Simulation summary

NbRu3 (P63/mmc) was studied in DFT-PBEsol, where its K0 equals 294 GPa.

Within PET-MAD-S 1.6 (machine-learned potential), AuSbTe₂ (Amm2) is found to have a K0 of 60 GPa.